DFT results

| Formula | Symmetry | System | Functional | Remark | Result |
|---|---|---|---|---|---|
| fluorinated monoclinic HfO2(-111), with 18.3 F per nm² | - | C atom (bonded to 3 H and N; 1.7 Å above the adsorbate-free surface's top heavy atom) of intact adsorbed HfCp(NMe2)3, coverage 0.76 per nm² | PBEsol ΔSCF on r2SCAN+rVV10 geometries | its lab check passed, but had no case like this; the surface is metastable, as it has a lower form; a bond of the surface opens | C 1s binding energy (referenced to the vacuum level of the adsorbate-free surface, calibrated to one measured line) 291.36 eV |
| amorphous 3:2:1 indium-gallium-zinc oxide | - | Ga atom (bonded to 4 O at 1.82 to 1.86 Å), pristine, quenched model 7 | r2SCAN with semicore states | such values missed their lab check; a learned potential made the glass; the sign means little, as η is near 1 | nuclear quadrupole coupling constant C_Q of ⁷¹Ga 8.9 MHz |
| Ag | Fm-3m, cubic | silicon impurity atoms dissolved | PBEsol on r2SCAN geometries | the same calculation in r2SCAN missed its lab check on differences between solutes | Q_vac (equilibrium, from the most stable site) 1.46 eV |
| clean AlN(10-10) surface | - | ordered monolayer of the carboxylic acid C12H24O3 (R-COOH → RCOO* + H*, R = 11-hydroxyundecyl, H* on a surface anion), coverage 2.59 molecules nm⁻², 2 per surface cell | BEEF-vdW on rev-vdW-DF2 geometries | not checked against measurements | average reaction energy per adsorbate (uncoated surface and gas as reference, negative = favourable) -5.04 eV |
| RuCl4 adsorbed on Al/Ru-terminated RuAl(110) | - | - | optB88-vdW//rev-vdW-DF2 | the same calculation in rev-vdW-DF2 missed its lab check | E_ad (negative = bound) -5.86 eV; formation energy referenced to solid Ru and gas-phase HCl and H₂ -4.22 eV |
| N₂ on the (001) face of Al/Cu-terminated η2-CuAl in the b < c < a setting | - | - | optB88-vdW//rev-vdW-DF2 | the same calculation in rev-vdW-DF2 missed its lab check on binding energies | harmonic-oscillator adsorption free energy at 10 Pa, 200 °C 0.79 eV; harmonic-oscillator adsorption free energy at 10 Pa, 300 °C 1.00 eV; harmonic-oscillator adsorption free energy at 10 Pa, 400 °C 1.20 eV |
| 6-layer MoS₂ stacked AbA BcB CaC BcB AbA BcB from bottom to top | - | stacking notation starts at the bottom, capitals mark anions | r2SCAN+rVV10 | - | lattice const. (fixed to the 1L value) 3.171 Å; potential step ΔV (upper minus lower vacuum) -54.2 mV; 2D electric polarization along the upward surface normal -0.480 pC/m |
| second saddle point along the reaction path for Si–O bond rupture by H₃PO₄ in water-solvated Si(OH)₃-OSiH₃ (cluster model for SiO₂) | - | 6 further explicit waters, etchant at 1 mol/L, associative path; at this point: H transfer | B3LYP-D4/C-PCM | - | silicon–oxygen separation along the bond to the leaving group 1.841 Å; magnitude of the imaginary wavenumber 329 cm^-1 |
| WSi₂ (tungsten silicide) | I4/mmm, tetragonal | P interstitial migration, via kick-out of Si by P, along the slowest diffusion direction, in the (001) plane | r2SCAN + harmonic transition-state theory | not checked against measurements; most of the impurity would be trapped at vacancies, so a measured diffusivity would be lower; reaching this path from the most stable site may cost more | log10 of the diffusion coefficient in m²/s at 100 °C -26.8; log10 of the diffusion coefficient in m²/s at 400 °C -17.7; log10 of the diffusion coefficient in m²/s at 800 °C -13.5; activation energy for diffusion from the Arrhenius slope at 400 °C 1.51 eV; log₁₀ of the diffusivity prefactor in m²/s at 400 °C -6.4 |
| initially bare InP(110), after adsorbing 16.3 Br per nm² | - | removal of one surface atom as PBr3(g), 1.47 nm² cell | r2SCAN+rVV10 | not checked against measurements; a lower structure may exist; a rebuilt layer, which a real surface needn't reach; an upper bound | lowest removal energy found among the sites, with any ligands supplied by the surface 0.74 eV |
| ordered Hf₀.₅Zr₀.₅O₂ | Pc, monoclinic | La replacing Hf, net magnetization 1 μB (q = 0), 0 μB (q = -1) | r2SCAN | the same atoms are lower as another defect; this method missed its lab check | acceptor level (0/-) above E_v 0.16 eV; acceptor level (0/-) below E_c 4.31 eV |
| sublimation of HgI₂ | - | layered form in space group I41/amd, primitive cell containing 8 formula units | rev-vdW-DF2 | this method missed its lab check on differences between like compounds | ΔZPE of sublimation -0.8 kJ mol⁻¹ |
| monoclinic (P21/c) ZrO2 with Tm on 6.25% of the cation sites and compensating vacancies on 1.56% of the O sites | - | stress-free, one quasi-random Zr30Tm2O63 cell | r2SCAN+rVV10 | - | Born effective charge Z* of Tm (average) 3.87 e; Born effective charge Z* of Zr (average) 5.27 e; Born effective charge Z* of O (average) -2.63 e |
| P6_3mc InN with a substitutional Sn_In concentration of 8.9×10²⁰ cm⁻³ (2.78% of In sites) | - | periodic dopants in the neutral charge state, lattice vectors of the r2SCAN-relaxed undoped host, spin-orbit effects omitted | LAK on r2SCAN geometries | not checked against measurements | VBM shift upon doping, with host-core alignment -0.034 eV; spectral weight retained by the valence band edge 96 %; tin character of the valence band edge 0.2 %; shift of the conduction band minimum on doping, referenced to the host atomic cores -0.080 eV; CBM spectral weight 99 %; atom-projected weight of Sn at the conduction band edge E_C 1.6 % |
| amorphous 1:3:2 indium-gallium-zinc oxide | - | Zn atom (neighbours O at 1.87, 1.89 and 1.90 Å; nearest metal Zn at 2.78 Å; 2.33 Å from the defect) at an O vacancy (charge +2; the missing O was bonded to 1 In, 1 Ga and 2 Zn; nearest metals Ga at 1.9 Å, Zn at 2.3 Å, Zn at 2.3 Å, In at 2.8 Å and Zn at 3.4 Å) | LAK on r2SCAN geometries | such values missed their lab check; a learned potential made the glass | ⁶⁷Zn NQCC (C_Q) 53.9 MHz; electric field gradient asymmetry parameter 0.27 |
| non-crystalline HfOF₂ | - | reaction Hf(NMe2)2* + 2 F* → Hf vacancy + HfF2(NMe2)2(g) at a top Hf atom (originally bonded to 6 F), surface unit cell of 1.39 nm² | HSE06-D3(BJ)//r2SCAN+rVV10 | not checked against measurements; one site of one small amorphous model | E_des of the etch product 3.34 eV |